DFT results

At the r2SCAN+SOC level, gallium-site germanium (site 2 of 3) in InGa6P7 (space group P1, #1) (1 in 12) (remark: doubtful) shows a substitution energy E_sub of 1.99 eV. At the LAK level, sulfur-site arsenic in ordered Mg0.25Zn0.75S (space group P-43m, #215) (1 in 16) (remark: doubtful: it includes the strain energy of another functional's geometry) shows a substitution energy E_sub of 3.12 eV. At the r2SCAN+rVV10 level, aluminum-site cadmium (site 5 of 5) in CoNiCu3Al5 (space group P4mm, #99) (1 in 20) (remark: doubtful: it includes the strain energy of another functional's geometry) shows a substitution energy E_sub of 1.18 eV. According to GGA-PBEsol, magnesium-site gold (site 5 of 5) in Mg5In (space group C2, #5) (1 in 50) has a substitution energy E_sub of -0.98 eV. According to GGA-PBEsol, magnesium-site niobium (4-fold site) in Mg2SiO4 (dimagnesium silicate) (space group Cmc21, #36) (1 in 12) has a substitution energy E_sub of 5.45 eV. At the PET-OMAD-S (machine-learned potential) level, Cs substituting for Ba (9-fold site) in Ba3SrPt2O9 (space group P-3m1) (1 in 6) shows a substitution energy E_sub of 3.84 eV. According to LDA, selenium-site sulfur in ordered CdSe0.5Te0.5 (space group Pmc21, #26) (1 in 8) (remark: doubtful: it includes the strain energy of another functional's geometry) has a substitution energy E_sub of -0.22 eV. At the r2SCAN+D3(BJ)+SOC level, lithium-site palladium in KLi2AcBi2 (space group P-3m1, #164) (1 in 8) (remark: doubtful) shows a substitution energy E_sub of 0.63 eV. According to mBEEF, barium-site sodium (12-fold site) in Ba3SrNb2O9 (space group P-3m1, #164) (1 in 9) (remark: doubtful: it includes the strain energy of another functional's geometry) has a substitution energy E_sub of 5.34 eV. At the PET-OMat-S (machine-learned potential) level, titanium-site chromium in TiAu4 (space group C2/m, #12) (1 in 6) shows a substitution energy E_sub of 1.56 eV. At the r2SCAN+rVV10 level, tungsten-site cadmium in D019 WIr3 (space group P63/mmc, #194) (1 in 6) shows a substitution energy E_sub of 1.55 eV. At the HSE level, Mo substituting for Nb (6-fold site) in CsSr2Nb3O10 (space group P4/mmm) (1 in 6) (remark: doubtful: it includes the strain energy of another functional's geometry) shows a substitution energy E_sub of 3.05 eV.